First-principles data

- the reaction Hf(CH3)* + H* → Hf* + CH4* on Si-terminated HfSi(210) (axes b < c < a): harmonic transition-state theory on optB88-vdW//rev-vdW-DF2 (remark: the same calculation in rev-vdW-DF2 missed its lab check on barriers; the saddle is only one stage's, and another may be higher; DFT didn't follow the whole path) log10(k_rev/s⁻¹) at 300 °C, per site at unit coverages 10.2
- 3C-silicon carbide, Al–Al complex (Al_{Si}–Al_{Si}), 3C polytype, charge -1, spin 1/2, about C2v symmetry, nucleus: C with 3 Si at 1.85 to 1.87 Å and 1 Al at 2.01 Å, 3.13 Å from the atom with the most spin, mean of 2 alike: HSE06 ¹³C hyperfine tensor eigenvalue with the smallest absolute value 7.56 MHz, principal ¹³C hyperfine coupling constant of intermediate magnitude 7.61 MHz, principal ¹³C hyperfine coupling constant of largest magnitude 44.2 MHz, part of the ¹³C hyperfine constant a_iso due to core-electron spin polarization -13.7 MHz
- GeH4 over fluorinated rutile SnO2(110) bearing F at 4.7 nm⁻² in terminal and 4.7 nm⁻² in bridging sites, coverage 0.78 per nm², intact: r2SCAN+rVV10 (remark: at best metastable, as a reacted form is lower in r2SCAN+rVV10) adsorbate net charge from Bader analysis 0.04 e, change in vacuum level on adsorption -0.12 eV
- a-Si3N4 with coverages of 4.3 nm⁻² for F and 4.3 nm⁻² for NH, etch step (*N)SiF3 + HF(g) + H2O(g) → *NH + H2O(g) + SiF4(g) (HF breaking the last Si-N back bond, with H2O as the proton's relay; once the site has reacted with 2 HF), at the Si that starts bonded to F at 1.57, F at 1.57, F at 1.58 and N at 1.68 Å, whose 1.68 Å bond breaks, 1.16 nm² cell: RPBE//r2SCAN+rVV10 (remark: r2SCAN+rVV10 missed its lab check on barriers; a higher saddle may lie on the way; its edge-sharing tetrahedra may be unusually reactive; one patch of a glass that a learned potential made; one site of one small amorphous model; the reference surface relaxed to a lower form; the surface is metastable, as it has a lower form) reaction barrier measured from the adsorbed initial state 1.44 eV, TS energy relative to isolated reactants 0.94 eV, Ea,rev (from adsorbed products) 1.74 eV, overall activation energy (maximum energy rise from any state to any later state, desorption included) 1.44 eV
- a parallel bilayer of Sb2Te3 in AbCaB AbCaB stacking, sites lettered from the bottom, anions in capitals: rev-vdW-DF2 (remark: not checked against measurements) rigid-layer shear mode frequency 10.0 cm^-1, rigid-layer LBM frequency 21.0 cm^-1
- SiO2/Si0.75Ge0.25(110) interface with the Si0.75Ge0.25 strained to Si, Si dangling bond (backed by three Si, a centre of the Pb family) near the interface, 0.9 Å into the Si0.75Ge0.25 from interface 1, total charge 0, reaction: Si• + HCl → Si-Cl + H: HSE06 (remark: one path at one site in one model; not checked against measurements) energy of the separated products relative to the separated reactants 0.83 eV
- antipolar Pbca-HfO2 with 12.5% of the host cations replaced by aluminum and 6.25% by tungsten, stress-free, one quasi-random Hf26Al4W2O64 cell: LDA (remark: not checked against measurements) smallest of the three pseudocubic lattice parameters 4.901 angstrom, intermediate edge length of the pseudocubic cell 4.958 angstrom, longest pseudocubic lattice parameter 5.127 angstrom
- La2Si2O7 in non-crystalline form, reaction La-O + NH3 → La-NH2 + H-O of one molecule with one La-O bond, at one 2.64 Å bond picked as typical, with the attacked La bonded to 8 O, and the leaving O to 1 Si and 3 La at angles of 94°, 98° and 113° to the bond: r2SCAN on r2SCAN+rVV10 geometries (remark: the same calculation in r2SCAN+rVV10 missed its lab check on reaction energies; a learned potential made the glass; other bonds change too; the search is unsure in glasses with a metal; the attacked bond doesn't fully break) ΔEr with respect to the isolated gas molecule and the empty glass host (exothermic if < 0) 1.38 eV
- N(CH3)2(ads) → CH3NCH2(ads) + H(ads) on Al3Ta(110) (Al termination, Al precoverage 17.2 nm⁻²), 1.4 nm² cell: harmonic transition-state theory on RPBE//rev-vdW-DF2 (remark: the barrier may be too high, as the path starts above the reactants' lowest state; the saddle has no imaginary mode on a rigid slab) log10 kf(200 °C) in s⁻¹ -2.0, log10 kf(300 °C) in s⁻¹ 0.8, log10 kf(400 °C) in s⁻¹ 2.8
- antipolar Pbca-ZrO2 with 6.25% of the host cations replaced by barium and 12.5% by niobium, stress-free, one quasi-random Zr26Nb4Ba2O64 cell: HSE06 on r2SCAN+rVV10 geometries (remark: not checked against measurements) calculated VBM–CBM gap (counting any defect levels) 3.88 eV
- elementary step Ir(acac)(CO)* → Ir(CO)* + acac* over Ir(100), acac: acetylacetonate: harmonic transition-state theory on RPBE//rev-vdW-DF2 (remark: the saddle is mainly another motion than the bond's breaking) log10 kf(200 °C) in s⁻¹ 7.4, log10 kf(300 °C) in s⁻¹ 8.5, log10 kf(400 °C) in s⁻¹ 9.3, log10(k_rev/s⁻¹) at 300 °C, per site at unit coverages 6.7
- reaction MoH2Cp2* → MoHCp2* + H* on Mo/Si-terminated tetragonal MoSi2(110): rev-vdW-DF2 (remark: this method missed its lab check) reaction barrier measured from the adsorbed reactant 0.34 eV, transition-state level on the energy profile, with the gas-phase reactant as zero -2.48 eV
- wurtzite GaN in P63mc, Mg on Ga's site next to Mn on Ga's site, in its lowest form at each charge: HSE06 (remark: not checked against measurements) P_min (q = -1, EF at VBM), lowest principal value of the elastic dipole tensor Pij (P > 0 for expansion) 2.2 eV, P2 (principal elastic dipole components ordered P1 ≤ P2 ≤ P3, positive = expansive), q = -1, EF = E_VBM 6.7 eV, largest principal value of the elastic dipole tensor in charge state -1 with the Fermi level at the VBM (positive for lattice expansion) 7.6 eV
- amorphous In-Ga-Zn oxide (In:Ga:Zn = 1:1:4), Zn atom (neighbours O at 1.94, 2.03 and 2.04 Å; H at 1.69 Å; nearest metal Zn at 2.67 Å; 1.69 Å from the defect) at an O vacancy holding one H (charge +1; as H on metal; the missing O was bonded to 1 In and 3 Zn; nearest metals Zn at 1.8 Å, Zn at 1.8 Å, Zn at 2.0 Å, In at 2.4 Å and Ga at 3.6 Å): HSE06 on r2SCAN geometries (remark: such values missed their lab check; a learned potential made the glass) ⁶⁷Zn NMR quadrupolar coupling parameter C_Q -16.5 MHz, electric-field-gradient (EFG) asymmetry η 0.36
- O_i point defect near the interface of a-Al2O3 on a-InGaZn4O7, 0.1 Å into the amorphous Al2O3 from interface 1, bonded to 2 O at charge +2, bonded to 2 Al + 3 Zn at charge -2: r2SCAN (remark: one site in one model; the glass itself may hold the carrier; includes a wider rearrangement of the stack; the defect moves or rebonds away from this site; not converged with the cell's size; the same calculation in HSE06 missed its lab check) Et − Ev (0/-2), a-InGaZn4O7 0.36 eV
- the gas-phase ligand exchange SiH2I2 + AlI3 → SiHI3 + AlHI2: ωB97M-V//ωB97X-D3(BJ) (remark: not checked against measurements) enthalpy of reaction at 298 K 62.8 kJ/mol, molar Gibbs energy change on reaction at 100 °C and a pressure of 1 bar 61.4 kJ/mol, molar Gibbs energy change on reaction at 200 °C and a pressure of 1 bar 60.9 kJ/mol, molar Gibbs energy change on reaction at 300 °C and a pressure of 1 bar 60.4 kJ/mol, molar Gibbs energy change on reaction at 400 °C and a pressure of 1 bar 59.8 kJ/mol
- non-crystalline In-Ga oxide of metal composition In:Ga = 1:5, H atom (neighbours Ga at 1.82 Å (which has 4 O), Ga at 1.84 Å (2 O); nearest O at 2.50 and 2.68 Å) at an O vacancy holding one H (charge -1; as H on metal; the missing O was bonded to 3 Ga; nearest metals Ga at 1.9 Å, Ga at 2.1 Å, Ga at 2.2 Å, Ga at 3.2 Å and Ga at 3.3 Å): r2SCAN (remark: such values missed their lab check, which had only other elements; a learned potential made the glass; metals trap two of the electrons, and in HSE06 such forms are almost never as stable as charge +1) ²H quadrupolar coupling constant (C_Q) 0.042 MHz, electric-field-gradient (EFG) asymmetry η 0.43
- Si(100)-(2×1):H,OH with one of each on every dimer and all OH along the same edge of the row, Cl atom (bonded to Si of the surface) of reacted SnCl4 (split into Cl3Sn (on Si) and Cl (on Si)), coverage 0.85 per nm²: PBEsol ΔSCF on r2SCAN+rVV10 geometries (remark: its lab check passed, but had no case like this; the surface is metastable, as it has a lower form; other products may be lower) BE(Cl 2p3/2) relative to E_vac of the surface prior to adsorption (single-line experimental calibration) 203.66 eV
- C in No. 227, substitutional Mn dopant, charge +1, spin 1, about C3v symmetry, nucleus: C with 4 C at 1.54 to 1.55 Å, 2.97 Å from the atom with the most spin, mean of 12 alike: DD-PBE0 on HSE06 geometries carbon-13 contact hyperfine coupling -0.97 MHz, b(¹³C) (where A∥ = a + 2b) 0.85 MHz, spin density integrated over the atom's Voronoi cell -0.002 electrons
- one Ga atom on free-standing monolayer h-BN with a four-atom hole (one N and its three neighbours) whose 6 rim atoms each carry one H, where it lands: r2SCAN+rVV10 d_min(Ga–H) 2.72 angstrom
- reaction Al(CH3CH(CH2)CH3)3I* → Al(CH3CH(CH2)CH3)2I* + CH3CH(CH2)CH3* on Al/Cu-terminated η2-CuAl(001) (axes b < c < a): optB88-vdW//rev-vdW-DF2 (remark: this method puts whole depositions too far uphill) ΔEr (each adsorbed species calculated separately) -0.81 eV
- atomic Mo on a single PtSe2 sheet (1T polytype, isolated adatom): HSE06+D3(BJ)//r2SCAN+rVV10 (remark: the same calculation in r2SCAN+rVV10 missed its lab check on metal adatoms; the adatom is metastable, as it's lower once it enters or rearranges the surface) adatom binding energy relative to the free atom (negative = bound) -2.587 eV
- a single Co adatom at an A step (with a square microfacet) of Os(0001): RPBE (remark: the same calculation in r2SCAN+rVV10 missed its lab check on barriers) migration barrier on the upper terrace, by hopping 0.337 eV, barrier to adatom hopping along the ascending step edge, on the lower terrace side 0.982 eV, descent saddle-point energy for the hop mechanism, relative to the upper-edge adsorption site 0.492 eV, ESB for a descending hop (descent transition state relative to terrace transition state) 0.062 eV
- cleavage of the Zn–O bond of the Zn(OH)(H2O)2–OIn(OH)2(H2O) cluster by H3PO4 in aqueous solution (model of In, Ga, Zn or Sn oxide, e.g. IGZO or ITO), 3 further explicit waters, etchant at 1 mol/L, a path on which the metal first binds the new group: r2SCAN-D4/SMD//B3LYP-D4 (remark: this method missed its lab check; the change with temperature is unreliable; a lower path may exist; the metal has fewer neighbors than in many solids, so may react far more easily than its film; the metal may hold too few waters; ωB97M-V's barriers on metals are below measured ones; forms with a further bridge, which can be much lower, were left out) log10 k (Eyring, per bond, k in s⁻¹, 80 °C, 1 M etchant) 8.5, log10 k (Eyring, per bond, k in s⁻¹, 160 °C, 1 M etchant) 9.4
- Si monovacancy near the interface between Si4O5N2 and Si(001), 3.3 Å into the Si from interface 2, at a site bonded to 4 Si: HSE06 (remark: one site in one model; one charge is only metastable; includes a wider rearrangement of the stack; the carrier is trapped on other atoms nearby; its rebonding leaves an atom further out short of a bond; not converged with the cell's size; this method missed its lab check) trap energy ET − EV for the +2/+1 transition, referenced to the Si valence band -0.21 eV, (+2/+1) charge transition level below the CBM of Si 1.33 eV, Et − Ev (+2/+1), a-Si4O5N2 2.00 eV, EC − Et (+2/+1, a-Si4O5N2) 4.01 eV
- reaction RhCp(CO)2* + O* → Rh(CO)2* + cyclo[CH(O)CHCHCHCH]* on Rh(111): harmonic transition-state theory on optB88-vdW//rev-vdW-DF2 (remark: the same calculation in rev-vdW-DF2 missed its lab check on barriers; a ligand is bound by another atom than usual; only an estimate, as no saddle converged) log10(k_rev/s⁻¹) at 300 °C, per site at unit coverages -0.3
- a regular As-As bond with added 2 F near the interface of Al2O3 on As-terminated In0.5Ga0.5As(001), 1.2 Å into the In0.5Ga0.5As from interface 1, the upper As-terminated (001) face of In0.5Ga0.5As against Al2O3: TASK (remark: one site in one model; shallow levels aren't counted; the passivant doesn't stay bonded at the defect; the defect moves or rebonds away from this site; includes a wider rearrangement of the stack) lowest-energy charge state with the Fermi level at the In0.5Ga0.5As valence band edge 0.00 e, stable defect charge state at EF = EC of In0.5Ga0.5As -2 e
- aqueous [TiF(OH)2(H2O)3] complex, octahedral, doublet: B3LYP-D4/C-PCM with no outer waters O–H bond length for the most positively charged H 0.971 angstrom, zero-point energy (ZPE) 260.5 kJ/mol, titanium coordination number (CN) 6
- reaction of SiF4 with (CH3)2NNH2 to form SiF3NHN(CH3)2 and HF in the gas phase: ωB97X-D3(BJ) Si–N internuclear separation for the new bond in the first-listed product 1.67 angstrom, Si–N Mayer bond order in the first product (new bond) 1.27, Hirshfeld stockholder charge on the first product's silicon atom 0.60 e, length of the newly formed H–F bond in the second product 0.93 angstrom, BO_Mayer(H–F) of the new bond in product 2 0.97
- titanium aluminide (TiAl) in P4/mmm, free-standing (111) slab, 3.01 nm thick,, indices of the four-atom cell, 13 atomic layers: PBEsol on rescaled r2SCAN geometries (remark: this method missed its lab check on elements' work functions) work function 4.39 eV
- surface reaction Hf(NH3)Br3_ads → Hf(NH3)Br2_ads + Br_ads on HfN(100), Hf/N termination: rev-vdW-DF2 (remark: this method puts whole depositions too far uphill) ΔEr (each adsorbed species calculated separately) 0.07 eV
- non-crystalline Ga-Zn oxide of metal composition Ga:Zn = 2:1, O atom (bonded to 2 Ga and 1 Zn; 3.07 Å from the defect) (the higher in coupling of 2 such) at an O vacancy (charge +2; the missing O was bonded to 2 Ga and 1 Zn; nearest metals Ga at 2.3 Å, Zn at 2.3 Å, Ga at 2.4 Å, Ga at 3.1 Å and Ga at 3.4 Å): r2SCAN (remark: such values missed their lab check; a learned potential made the glass) oxygen-17 quadrupolar coupling C_Q 5.46 MHz, electric-field-gradient (EFG) asymmetry η 0.36